DFT results

| compound | space group | system | method | remark | spin population summed over all Au atoms [electrons] | spin population summed over all N atoms [electrons] | spin population summed over all Si atoms [electrons] |
|---|---|---|---|---|---|---|---|
| diamond cubic Si | Fd-3m | Au on Si's site next to N on Si's site, charge 0, spin 1, about C3v symmetry | HSE06 hybrid DFT | the ground state is unsure | 0.39 | 0.01 | 1.60 |